| compound | symmetry | functional | volume [Å³ per atom] |
|---|---|---|---|
| Ti2VN3 | C2/m | r2SCAN | 9.3 |